Computed values

With SG4, we obtain for a Rb dopant on a K site (next to 6 Bi and 8 K) in K$_{5}$AuBi$_{2}$ (R-3m) (1 in 20) a substitution energy of 0.00 eV.

With SevenNet-0 (machine-learned potential), we obtain for Pt_Co in cubic Laves phase TiCo₂ (1 in 16) a substitution energy of -0.59 eV.

With r2SCAN+SOC, we obtain for As substituting for Nb (8-fold site) in Nb5Si3 (P63/mcm) (1 in 20) a substitution energy of 2.70 eV.

With AM05, we obtain for Zr_Nb in tetragonal Ba₂BiNbO₆ (No. 87) (1 in 4) (remark: doubtful: it includes the strain energy of another functional's geometry) a substitution energy of -0.08 eV.

With DFT (r2SCAN), we obtain for Al substituting for Ga in Sc3Rh4Ga (R-3m) (1 in 4) a substitution energy of -0.49 eV.

With DFT (PBEsol), we obtain for Ga_Sn (next to 2 Si and 2 Sn) in triclinic Sn₂GeSi₁₁ (No. 1) (1 in 4) (remark: doubtful) a substitution energy of -0.56 eV.

Calculations on Pd_Li in monoclinic LiSb₃O₈ (No. 14) (1 in 4) with SevenNet-0 (machine-learned potential) yield a substitution energy of 4.23 eV.

With SevenNet-l3i5 (machine-learned potential), we obtain for Si_Ge (4-fold site) in tetragonal ZrCuGe₂ (No. 129) (1 in 16) a substitution energy of -0.01 eV.

Calculations on B substituting for Te in Nb3Te (Pm-3n) (1 in 8) with PET-OMat-S (machine-learned potential) yield a substitution energy of 1.65 eV.

Calculations on Pb substituting for Sn in SnGe5Si2 (Pmm2) (1 in 4) with DFT-LDA yield a substitution energy of 0.72 eV.

With PET-OMat-S (machine-learned potential), we obtain for Ti_Ta in rhombohedral TaNb₅C₃ (No. 146) (1 in 4) a substitution energy of -0.07 eV.

With r2SCAN+SOC, we obtain for Pb_S (site 1 of 3) in triclinic Cu₂C₃S₃ (No. 2) (1 in 12) (remark: doubtful: it includes the strain energy of another functional's geometry) a substitution energy of 1.89 eV.